Q: What does rSCAN give for TiSnBr6 [Fm-3m, no. 225]?
A: The enthalpy of formation is -1.1 eV per atom.

Q: What does r2SCAN give for PdMoNb6 [I4/mmm, no. 139] (biaxially strained by -1% in the (110) plane)?
A: The lattice parameter a is 4.599 Å, the unit cell dimension c is 12.97 Å, the density is 9.204 g/cm^3, the mean distance to the closest neighbouring atom is 2.803 Å, the shortest Pd nearest-neighbour distance is 2.803 Å and the longest Pd bond length in the first coordination shell is 2.803 Å.

Task: estimate the HSE06 result for RhCoTa4 [F-43m, no. 216] (remark: not the ground state; doubtful; without LO-TO splitting).
Answer: highest-frequency Γ mode without LO–TO splitting 329 cm⁻¹

Q: What does PET-OMat-S (machine-learned potential) give for CdBiSeS [R3m]?
A: The G_Hill is 10.00 GPa, the Young's modulus (Voigt–Reuss–Hill average) is 28.13 GPa, the c11 is 64.73 GPa, the c12 is 44.16 GPa, the c13 is 45.97 GPa and the c33 is 54.00 GPa.

Q: What does HSE06 give for TiHfBiKO6 [F-43m, no. 216] (remark: doubtful)?
A: The direction-averaged hole mass mh (harmonic mean) is 1.401 mₑ.

Q: What does WC give for SnIn3Au12 [P4/mmm, no. 123]?
A: The D(E) averaged from about 0.4 eV below to about 0.4 eV above EF is 0.350 states/eV per atom.

Task: estimate the HSE06 result for chalcopyrite InAgS2 [I-42d, no. 122] ([110] axis strained by -1.5%, remaining dimensions unchanged).
Answer: calculated band-gap energy 1.6 eV
In the lab, unstrained InAgS2 (chalcopyrite, I-42d) shows a band gap of 1.9 eV.

Task: estimate the r2SCAN result for BiO2 [P42/mnm, no. 136].
Answer: D(E) averaged from about 0.2 eV below to about 0.2 eV above EF 0.360 states/eV per atom and ΔE relative to C2/c 87.95 meV atom⁻¹

Q: What does HSE06 give for PtNi2CuCo4 [P4mm] (remark: doubtful: the cell isn't fully relaxed)?
A: The calculated band-gap energy is 0.0 eV.

Task: estimate the MS0 result for Co5V4Mg [P4/mmm, no. 123] (remark: doubtful: it includes the strain energy of another functional's geometry).
Answer: enthalpy of formation -0.3 eV per atom

Q: What does HSE06 give for RbUF6 [R-3]?
A: The compression modulus is 9 GPa.

Task: estimate the HSE06+D3(BJ) result for C9H5N [P-1, no. 2] (external pressure of 2 GPa).
Answer: calculated lowest direct bandgap 3.753 eV